Q: What does SCAN give for a N atom occupying an O lattice site (site 1 of 2) in Ba₂SrO₃ in Fddd (on 1 of 12 sublattice sites)?
A: The net spin magnetic moment per cell is 1.001 μ_B.

Q: What does r2SCAN+rVV10 give for the neutral Xe interstitial in HfMoO₄ in I4₁/amd (24 atoms/cell) (remark: doubtful)?
A: The net spin magnetic moment per cell is 4 μ_B and the maximum spin magnetic moment on a single atom is 1.125 μ_B.

Q: What does r2SCAN+D3(BJ)-ATM give for a Ta atom occupying a Ti lattice site in HfTi₂Pt₄Sb₄ in I4̄2m (on 1 of 8 sublattice sites) (remark: doubtful)?
A: The net spin magnetic moment per cell is 0.000 μ_B and the maximum spin magnetic moment on a single atom is 0.000 μ_B.

Q: What does DFT-PBEsol give for a neutral Li vacancy in Li2FeBr4 in Cmmm (28-atom cell)?
A: The net spin magnetic moment per cell is 17 μ_B and the maximum spin magnetic moment on a single atom is 3.594 μ_B.

Q: What does r2SCAN+rVV10 give for S substituting for Cl (site 1 of 2) in Na2PbMnCl6 in R3 (1 in 24)?
A: The net spin magnetic moment per cell is 19 μ_B and the maximum spin magnetic moment on a single atom is 4.560 μ_B.

Q: What does DFT-PBEsol give for Zn substituting for Al in SrAl2S4 in Cccm (1 in 12) (remark: doubtful)?
A: The net spin magnetic moment per cell is 0.499 μ_B and the maximum spin magnetic moment on a single atom is 0.085 μ_B.

Task: estimate the mTASK result for a Mo atom occupying a Mg lattice site in wurtzite MgTe in P6₃mc (on 1 of 24 sublattice sites).
Answer: net spin magnetic moment per cell 4.006 μ_B and maximum spin magnetic moment on a single atom 3.357 μ_B

Task: estimate the DFT-PBEsol result for a Si atom occupying an As lattice site (site 3 of 3) in Al₇N₂As₅ in Cm (on 1 of 10 sublattice sites) (remark: doubtful: it relaxed to a cell whose proportions differ from the given one's by over 8%).
Answer: net spin magnetic moment per cell 0.272 μ_B and maximum spin magnetic moment on a single atom 0.033 μ_B

Q: What does DFT-HSE06 give for a Na atom occupying an Al lattice site (1-fold site) in rhombohedral Al₄C₃ (2.78% Na substitution) (remark: doubtful)?
A: The net spin magnetic moment per cell is 2 μ_B.

Q: What does r2SCAN+D3(BJ) give for a neutral Na vacancy defect (site 2 of 2) in Na₂BiInSe₄ in P2/m (32 atoms/cell) (remark: doubtful: the moment doesn't fit the electron count, so bands are partly filled on this k-mesh)?
A: The net spin magnetic moment per cell is 0.500 μ_B and the maximum spin magnetic moment on a single atom is 0.040 μ_B.

Q: What does optB88-vdW give for a Pd atom occupying a vanadium lattice site in tetragonal LaVO₄ in I4₁/amd (on 1 of 6 sublattice sites)?
A: The net spin magnetic moment per cell is 1 μ_B and the maximum spin magnetic moment on a single atom is 0.379 μ_B.

Task: estimate the DFT-PBEsol result for a Cl atom occupying a S lattice site (next to 1 Hg and 3 Zn) in Cd₂HgZn₃S₆ in P3m1 (on 1 of 18 sublattice sites) (remark: doubtful).
Answer: net spin magnetic moment per cell 0.301 μ_B and maximum spin magnetic moment on a single atom 0.019 μ_B